Within r2SCAN+rVV10, an m-HfO2 (110) slab in vacuum (P21/c, 8 cation layers) (1 O replaced by 2 Cl apiece on each surface per 38 Å² cell) (remark: not checked against measurements) is found to have an effective coordination number in cation layer 1 (counted from the surface, mean of both faces) of 5.9, an effective coordination number in cation layer 2 (counted from the surface, mean of both faces) of 6.7, an effective coordination number in cation layer 3 (counted from the surface, mean of both faces) of 6.7 and an effective coordination number in cation layer 4 (counted from the surface, mean of both faces) of 6.7.